rev-vdW-DF2 gives splitting of chemisorbed BBB into adsorbed B2 and a boron adatom on Si-terminated C54-type TiSi2(111) (remark: not checked against measurements; the surface itself rearranges) a reaction energy (each species adsorbed separately) of -0.21 eV.

optB88-vdW//rev-vdW-DF2 predicts that AlH(N(CH3)3)* → AlH* + N(CH3)3* on Al/Rh-terminated RhAl(110) (remark: this method puts whole depositions too far uphill) has a reaction energy (each species adsorbed separately) of 0.14 eV.

rev-vdW-DF2//r²SCAN+rVV10 predicts that the reaction O-H* + Ru(EtCp)2 → O-Ru(EtCp)* + EtCpH (Ru(EtCp)2 = bis(ethylcyclopentadienyl)ruthenium) at a full inhibitor layer of (dimethylamino)trimethylsilane (bound by SiMe3(NMe2) + H* → SiC3H9* + C2H7N; 2.8 per nm²) on a-SiO2 slab with 4.1 surface OH per nm² (1.45 nm² surface unit cell) (remark: not checked against measurements; one patch of a glass that a learned potential made; the slab has a lower form) has a reaction energy (from the separated reactants to the adsorbed products) of 2.91 eV and a reaction energy (from the separated reactants to the separated products) of 2.67 eV.

optB88-vdW//rev-vdW-DF2 gives the loss of one H atom from adsorbed C2H5 to the Al/Co-terminated CoAl(110) surface, leaving C2H4* and H* (remark: not checked against measurements) a reaction energy (each species adsorbed separately) of -0.62 eV.